First-principles data

WZnAl2 in I-4m2
functional: optB86b-vdW
average volume per atom: 14.6 Å³/atom

Rh2IrAl3 in P4/mmm
functional: PBEsol
lowest ω_opt(Γ) (< 0 if imaginary): 103.3 cm^-1
ab-plane electron-phonon resistivity at 300 K: 5.050 μΩ cm
c-axis resistivity due to electron-phonon scattering at 300 K: 4.883 μΩ cm
EPC constant λ: 0.111
electron MFP at 300 K: 59.37 nm